Computed values

At the RPBE//rev-vdW-DF2 level, NH2NH adsorbed on Ru(0001) precovered with 1.9 (Cp) per nm² (1.59 nm² cell) (remark: the same calculation in rev-vdW-DF2 missed its lab check on clean surfaces; the clean surface's cell may differ in width) shows a ΔE_ads relative to the clean surface (positive = weaker adsorption) of 0.48 eV.

According to optB88-vdW//rev-vdW-DF2, MoCl₄* on CH₃-precovered Mo(110), 7.1 CH₃ nm⁻² (1.12 nm² cell) (remark: the same calculation in rev-vdW-DF2 missed its lab check on clean surfaces; an adsorbed state may be short-lived; it may split as it lands) has a ΔE_ads relative to the clean surface (positive = weaker adsorption) of 3.49 eV.